Relaxed structures from a DFT study of Ta at the Σ13 (510)[001] symmetric tilt grain boundary in fcc Cu

They can include metastable forms and reference structures, such as a clean host or a free molecule. Learned potentials proposed many of the starting structures, and made any amorphous part.

A bicrystal and its third vector (Cu203Ta), relaxed in r2SCAN:
204
Lattice="10.727 0 0 0 9.1162 0 0 0.0001 24.343" pbc="T T T"
Cu 2.686 0.602 0.001
Cu 6.26 0.599 0.001
Cu 9.839 0.599 0.001
Cu 0.897 4.286 0
Cu 4.474 4.285 0
Cu 8.049 4.288 0.002
Cu 2.686 6.122 0.001
Cu 6.263 6.124 0.001
Cu 9.836 6.124 0.001
Cu 0.898 7.961 0.001
Cu 4.474 7.961 0.001
Cu 8.05 7.959 0.001
Cu 2.686 2.716 1.156
Cu 6.263 2.713 1.158
Cu 9.836 2.713 1.159
Cu 0.898 0.912 1.522
Cu 4.474 0.912 1.522
Cu 8.049 0.91 1.519
Cu 2.686 8.116 1.772
Cu 6.262 8.119 1.774
Cu 9.837 8.119 1.774
Cu 0.898 6.394 1.904
Cu 4.474 6.394 1.904
Cu 8.05 6.394 1.907
Cu 6.262 4.805 2.249
Cu 9.836 4.805 2.249
Cu 2.686 4.807 2.254
Cu 0.901 3.075 2.752
Cu 4.472 3.075 2.751
Cu 8.049 3.073 2.756
Cu 2.686 1.212 3.157
Cu 6.261 1.211 3.16
Cu 9.838 1.211 3.16
Cu 0.901 8.514 3.493
Cu 4.471 8.514 3.493
Cu 8.049 8.513 3.496
Cu 2.686 6.785 3.82
Cu 6.259 6.784 3.816
Cu 9.84 6.784 3.816
Cu 0.901 5.115 4.119
Cu 4.471 5.114 4.119
Cu 8.049 5.114 4.121
Cu 2.686 3.379 4.463
Cu 6.255 3.38 4.458
Cu 9.844 3.38 4.458
Cu 0.903 1.588 4.839
Cu 4.47 1.588 4.839
Cu 8.049 1.586 4.833
Cu 2.686 8.917 5.223
Cu 6.256 8.915 5.221
Cu 9.843 8.915 5.221
Cu 0.903 7.158 5.604
Cu 4.469 7.158 5.604
Cu 8.05 7.159 5.6
Cu 2.686 5.418 5.942
Cu 6.256 5.42 5.931
Cu 9.844 5.42 5.931
Cu 0.902 3.697 6.242
Cu 4.47 3.696 6.242
Cu 8.05 3.688 6.223
Cu 2.686 1.957 6.578
Cu 6.258 1.956 6.562
Cu 9.841 1.956 6.562
Cu 0.905 0.201 6.945
Cu 4.468 0.201 6.945
Cu 8.05 0.201 6.932
Cu 2.686 7.519 7.337
Cu 6.255 7.528 7.321
Cu 9.844 7.528 7.321
Cu 0.907 5.732 7.723
Cu 4.466 5.732 7.723
Cu 8.05 5.727 7.688
Cu 6.261 3.996 8.047
Cu 9.839 3.996 8.047
Cu 2.686 4 8.066
Cu 8.05 2.328 8.345
Cu 0.9 2.332 8.359
Cu 4.473 2.332 8.359
Cu 2.686 0.593 8.685
Cu 6.264 0.6 8.659
Cu 9.836 0.6 8.659
Cu 0.902 7.907 9.006
Cu 4.471 7.908 9.006
Cu 8.05 7.892 8.987
Cu 6.277 6.044 9.393
Cu 9.823 6.044 9.392
Cu 2.686 6.024 9.474
Cu 8.05 4.307 9.911
Cu 0.889 4.309 9.959
Cu 4.484 4.309 9.959
Cu 2.687 2.718 10.284
Cu 6.27 2.709 10.259
Cu 9.83 2.709 10.26
Cu 0.893 0.985 10.39
Cu 4.48 0.985 10.39
Cu 8.05 0.99 10.386
Cu 6.283 8.221 10.625
Cu 9.817 8.221 10.625
Cu 2.686 8.188 10.675
Cu 0.834 6.437 11.009
Cu 4.538 6.438 11.008
Cu 8.05 6.394 11.012
Cu 2.687 1.136 12.173
Cu 6.293 1.135 12.173
Cu 9.807 1.135 12.173
Cu 0.859 2.92 12.172
Cu 4.514 2.92 12.173
Cu 8.05 2.988 12.173
Cu 6.248 4.813 12.173
Cu 9.851 4.812 12.175
Ta 2.687 4.853 12.173
Cu 0.871 8.529 12.173
Cu 4.502 8.528 12.173
Cu 8.05 8.494 12.173
Cu 0.835 6.438 13.337
Cu 4.538 6.437 13.336
Cu 8.05 6.393 13.333
Cu 2.686 8.188 13.67
Cu 6.283 8.221 13.72
Cu 9.817 8.221 13.72
Cu 0.892 0.985 13.956
Cu 4.481 0.985 13.956
Cu 8.05 0.99 13.959
Cu 2.686 2.718 14.062
Cu 6.27 2.709 14.086
Cu 9.83 2.709 14.086
Cu 0.889 4.309 14.386
Cu 4.484 4.309 14.386
Cu 8.05 4.307 14.435
Cu 2.687 6.023 14.872
Cu 6.276 6.043 14.953
Cu 9.824 6.043 14.953
Cu 0.902 7.907 15.34
Cu 4.471 7.907 15.339
Cu 8.05 7.892 15.358
Cu 2.686 0.593 15.66
Cu 6.263 0.599 15.687
Cu 9.836 0.6 15.687
Cu 0.9 2.331 15.987
Cu 4.473 2.331 15.987
Cu 8.05 2.327 16
Cu 2.686 4 16.279
Cu 6.261 3.995 16.298
Cu 9.839 3.995 16.298
Cu 0.907 5.732 16.623
Cu 4.466 5.731 16.623
Cu 8.05 5.726 16.657
Cu 2.687 7.518 17.008
Cu 6.255 7.527 17.024
Cu 9.844 7.527 17.024
Cu 0.904 0.201 17.4
Cu 4.468 0.201 17.4
Cu 8.05 0.2 17.413
Cu 2.686 1.957 17.767
Cu 6.258 1.955 17.783
Cu 9.841 1.955 17.783
Cu 0.902 3.696 18.103
Cu 4.47 3.696 18.103
Cu 8.05 3.688 18.122
Cu 2.686 5.418 18.403
Cu 6.256 5.419 18.414
Cu 9.844 5.42 18.414
Cu 0.903 7.158 18.742
Cu 4.469 7.158 18.742
Cu 8.05 7.158 18.745
Cu 2.686 8.916 19.122
Cu 6.256 8.914 19.124
Cu 9.843 8.914 19.124
Cu 0.903 1.587 19.506
Cu 4.47 1.587 19.506
Cu 8.05 1.585 19.512
Cu 2.686 3.378 19.882
Cu 6.255 3.38 19.888
Cu 9.844 3.38 19.887
Cu 0.901 5.114 20.226
Cu 4.471 5.114 20.226
Cu 8.049 5.114 20.224
Cu 2.686 6.785 20.525
Cu 6.259 6.783 20.529
Cu 9.84 6.783 20.529
Cu 8.049 8.513 20.849
Cu 0.901 8.513 20.852
Cu 4.471 8.514 20.852
Cu 2.686 1.212 21.188
Cu 6.261 1.21 21.185
Cu 9.838 1.211 21.185
Cu 0.9 3.074 21.593
Cu 4.472 3.074 21.594
Cu 8.05 3.073 21.588
Cu 2.686 4.806 22.091
Cu 6.263 4.805 22.096
Cu 9.837 4.804 22.096
Cu 0.898 6.393 22.442
Cu 4.474 6.394 22.442
Cu 8.05 6.394 22.438
Cu 2.686 8.116 22.573
Cu 6.262 8.119 22.571
Cu 9.837 8.119 22.571
Cu 0.897 0.912 22.823
Cu 4.474 0.911 22.823
Cu 8.05 0.909 22.825
Cu 2.686 2.716 23.188
Cu 6.264 2.712 23.186
Cu 9.836 2.713 23.187

A bicrystal and its third vector (Cu67Ta), relaxed in r2SCAN:
68
Lattice="3.5757 0 -0.0001 0 9.1162 0 -0.0004 -0.0001 24.3627" pbc="T T T"
Cu 2.685 0.601 0
Cu 0.897 4.292 0.013
Cu 2.685 6.123 -0.001
Cu 0.897 7.961 0
Cu 2.684 2.716 1.158
Cu 0.897 0.911 1.521
Cu 2.684 8.116 1.772
Cu 0.896 6.394 1.903
Cu 2.684 4.808 2.252
Cu 0.896 3.078 2.75
Cu 2.684 1.211 3.153
Cu 0.896 8.513 3.493
Cu 2.684 6.784 3.819
Cu 0.897 5.115 4.12
Cu 2.684 3.381 4.457
Cu 0.896 1.593 4.828
Cu 2.684 8.918 5.215
Cu 0.897 7.157 5.601
Cu 2.684 5.417 5.936
Cu 0.897 3.699 6.235
Cu 2.684 1.962 6.559
Cu 0.897 0.205 6.925
Cu 2.685 7.518 7.318
Cu 0.897 5.728 7.714
Cu 2.685 3.999 8.058
Cu 0.897 2.336 8.346
Cu 2.685 0.599 8.646
Cu 0.897 7.909 8.976
Cu 2.685 6.033 9.432
Cu 0.897 4.311 9.986
Cu 2.685 2.7 10.264
Cu 0.897 0.976 10.367
Cu 2.685 8.234 10.629
Cu 0.897 6.483 11.002
Cu 2.685 1.125 12.182
Cu 0.897 2.873 12.183
Ta 2.685 4.856 12.183
Cu 0.897 8.549 12.182
Cu 0.898 6.483 13.363
Cu 2.685 8.234 13.736
Cu 0.897 0.976 13.998
Cu 2.685 2.7 14.101
Cu 0.897 4.312 14.379
Cu 2.685 6.033 14.932
Cu 0.897 7.909 15.388
Cu 2.685 0.599 15.719
Cu 0.897 2.337 16.019
Cu 2.685 3.999 16.306
Cu 0.897 5.729 16.651
Cu 2.685 7.52 17.047
Cu 0.897 0.206 17.44
Cu 2.684 1.963 17.806
Cu 0.897 3.7 18.129
Cu 2.684 5.418 18.428
Cu 0.896 7.158 18.764
Cu 2.684 8.92 19.15
Cu 0.896 1.594 19.537
Cu 2.684 3.382 19.908
Cu 0.896 5.116 20.244
Cu 2.684 6.785 20.545
Cu 0.896 8.514 20.872
Cu 2.684 1.213 21.213
Cu 0.896 3.079 21.615
Cu 2.684 4.809 22.111
Cu 0.896 6.395 22.461
Cu 2.684 8.116 22.592
Cu 0.896 0.913 22.844
Cu 2.684 2.72 23.209
